Q: What does r2SCAN+rVV10 give for LaI [Fm-3m]?
A: The enthalpy of formation is -1.1 eV/atom.

Task: estimate the vdW-DF-cx result for monoclinic Tl₃(OH)₂Cl [Cm].
Answer: enthalpy of formation -0.8 eV/atom

Task: estimate the r2SCAN result for Li2Cr2O7 [C2/m].
Answer: enthalpy of formation -2.0 eV/atom

Q: What does r2SCAN give for LiRh2Sn [Fm-3m]?
A: The enthalpy of formation is -0.6 eV/atom.

Task: estimate the r2SCAN+rVV10 result for orthorhombic K₂PtP₂ [Cmcm].
Answer: enthalpy of formation -0.4 eV/atom

Task: estimate the r2SCAN result for hexagonal Mg₂AlB₆ [P6/mmm].
Answer: enthalpy of formation -0.2 eV/atom

Task: estimate the r2SCAN result for UMoCo2 [P2221].
Answer: enthalpy of formation 0.2 eV/atom

Q: What does r2SCAN give for MgZr(CN2)3 [P6322]?
A: The enthalpy of formation is -0.6 eV/atom.

Q: What does r2SCAN give for orthorhombic CdSnSCl₂ [Cmcm]?
A: The enthalpy of formation is -1.0 eV/atom.

Q: What does r2SCAN give for trigonal Li₆CaAlSi [P3m1]?
A: The enthalpy of formation is -0.2 eV/atom.

Q: What does r2SCAN+rVV10 give for tetragonal SnBrF [P4/nmm]?
A: The enthalpy of formation is -1.6 eV/atom.

Task: estimate the r2SCAN result for tetragonal PdAuAl₄ [P4/mmm].
Answer: enthalpy of formation -0.6 eV/atom